crystal	case	theory	remark	result
amorphous In-Ga-Zn oxide (In:Ga:Zn = 4:1:1)	O atom (neighbours In at 2.06 Å (which has 4 O), Ga at 2.14 Å (5 O), In at 2.19 Å (5 O), Zn at 2.28 Å (5 O); 2.59 Å from the defect) at an O vacancy (charge +2; the missing O was bonded to 3 In and 1 Ga; nearest metals In at 2.2 Å, In at 2.4 Å, Ga at 2.6 Å, In at 2.8 Å and In at 3.8 Å)	LAK on r2SCAN geometries	such values missed their lab check; a learned potential made the glass; the sign means little, as η is near 1	quadrupole coupling C_Q of ¹⁷O 3.66 MHz; field-gradient asymmetry η 0.97
InGaZnO4 in the amorphous state	O atom (bonded to 2 In, 1 Ga and 1 Zn; 2.80 Å from the defect) at an O vacancy holding one H (charge +1; as H on metal; the missing O was bonded to 3 In and 1 Ga; nearest metals Ga at 1.9 Å, In at 2.2 Å, In at 2.4 Å, In at 2.6 Å and Ga at 3.6 Å)	r2SCAN	such values missed their lab check; a learned potential made the glass	quadrupole coupling C_Q of ¹⁷O 4.54 MHz; field-gradient asymmetry η 0.55
amorphous In-Ga-Zn oxide (In:Ga:Zn = 1:3:2)	O atom (bonded to 2 Ga and 2 Zn; 3.60 Å from the defect) at an O vacancy (charge 0; the missing O was bonded to 1 In and 3 Ga; nearest metals Ga at 1.4 Å, Ga at 1.5 Å, Ga at 2.4 Å, In at 2.4 Å and Ga at 3.2 Å)	LAK on r2SCAN geometries	such values missed their lab check; a learned potential made the glass	quadrupole coupling C_Q of ¹⁷O 3.84 MHz
amorphous In-Ga-Zn oxide (In:Ga:Zn = 5:1:6)	O atom (bonded to 1 In and 3 Zn at 1.95 to 2.30 Å), defect-free, quenched sample 4	r2SCAN with semicore states	such values missed their lab check; a learned potential made the glass	quadrupole coupling C_Q of ¹⁷O -1.15 MHz